Simulation summary

Calculations on Ca3BaSe4 (space group Pm-3m, cubic) with GW (G₀W₀@r²SCAN) yield a calculated band gap of 3.61 eV.
Experiment gives Ca2SnO4 (Pbam) a band gap of 5.05 eV. Calculations on calcium orthostannate (space group Pbam, orthorhombic) with RS-DDH yield a calculated band gap of 5.40 eV.
Calculations on GaCu4Hf (space group F-43m, cubic) with PBEsol+SOC yield a calculated band gap of 0.00 eV.
With r²SCAN+rVV10, we obtain for Mo3TiS5Se3 (space group P3m1, trigonal) (at the lattice parameters of TiSn3S5Se3) a calculated band gap of 0.00 eV.
Calculations on SnCdLiNaS3Se (space group P1, triclinic) with DD-r²SCANH yield a calculated band gap of 3.22 eV.
Calculations on InCd2Ba2 (space group Immm, orthorhombic) with HSEsol yield a calculated band gap of 0.00 eV.
With HSEsol, we obtain for Bi2CaBaO4I2 (space group Amm2, orthorhombic) (under biaxial strain of +3% in the (001) plane, other dimensions fixed) a calculated band gap of 3.56 eV.
With HSE06 hybrid DFT, we obtain for Cu2LiCsBr4 (space group I222, orthorhombic) (-1% strain applied along the [100] axis) a calculated band gap of 3.73 eV.